## Y4IrTe3 (Cmmm, orthorhombic), neutral antisite Y on the Te sublattice (Y_Te) (site 1 of 2), 32 atoms per supercell
optB88-vdW results
density of states within about 0.4 eV of the Fermi level: 0.686 states/eV per atom

## YCu2Zn3 (P6/mmm, hexagonal), Ti incorporated on the Y sublattice (Ti_Y), 1-in-6 replacement
HSE results
density of states within about 0.4 eV of the Fermi level: 0.396 states/eV per atom